PBEsol on r²SCAN+rVV10 geometries predicts that a free-standing (100) slab of antipolar orthorhombic (Pbca) Hf0.5Zr0.5O2 with 6 cation layers (indexed using lattice parameters 10.0, 5.2 and 5.1 Å, alternating planes of hafnium and zirconium, uptake of 2 HF per 27 Å² cell on each face) (remark: not checked against measurements) has a surface formation energy (mean of both faces, relative to the crystal and free HF at 0 K) of -0.83 J/m2, a ΔE vs. bulk m-phase (P21/c) and free HF at 0 K of -187.8 meV per cation and a parent-crystal ΔE vs. bulk monoclinic (P21/c) of 40.9 meV per cation.